formula; symmetry; system; theory; net unpaired spin inside the atomic Voronoi polyhedron [electrons]
monoclinic HfO2; P21/c; Nb on Hf's site next to interstitial H, charge -1, spin 1/2, about C1 symmetry, nucleus: Hf with 7 O at 2.01 to 2.27 Å, 3.9 Å from the atom with the most spin; DD-PBE0 on HSE06 geometries; 0.005